formula & space group & theory & result \\
\hline
V4FeRu & P4/mmm & r²SCAN & volume scaling exponent of the magnetic moment 4.21; bulk modulus (K) 181 GPa \\
La4Pd3Ge & Pmm2 & r²SCAN & modulus of rigidity 18.6 GPa; Young's modulus of elasticity 51.2 GPa; Poisson's coefficient ν 0.38; density 7.51 g/cm^3; bulk modulus (K) 68.3 GPa; A_U 0.55 \\
Ca2UHfN4 & P2/m & r²SCAN & 2p-projected electron count per N site in the occupied bands 4.2; barycentre of the filled part of the N 2p band referenced to the Fermi energy -3.82 eV \\
Mg2InGa8 & P4/mmm & r²SCAN & CIE 1976 lightness 94; a* coordinate in CIELAB color space 0.00; CIE 1976 b* coordinate 0.00; metric chroma C*_ab 0.00 \\